Task: estimate the EDIP (force field) result for 2H-SiC (started as wurtzite).
Answer: total energy with respect to the P63mc structure (form 1) 0.00 meV/atom

Q: What does r²SCAN give for ZnS in P6_3/mmc (remark: doubtful: it includes the strain energy of another functional's geometry)?
A: The total energy with respect to the P63mc structure (form 1) is 320.8 meV/atom.